| compound | space group | method | computed smallest direct gap [eV] |
|---|---|---|---|
| Ga3InAs2Sb2 | Pmm2 | HSEsol | 0.271 |